First-principles data

PET-OMat-S (machine-learned potential) predicts that trigonal vanadium molybdenum nitride VMo3N4 [P-3m1, No. 164] has a bulk modulus B of 349 GPa.